Calculated properties

compound, space group, functional, remark, result
HfWC2, R-3m, LDA (VWN), -, density of electronic states g(E) within roughly 0.2 eV on either side of the Fermi level 0.274 states/eV per atom; ⟨v_F⟩ 6.217 10⁵ m/s
Hg3Sb2P4, "P-43m, No. 215", DFT-PBE, doubtful, density of electronic states g(E) within roughly 0.2 eV on either side of the Fermi level 0.147 states/eV per atom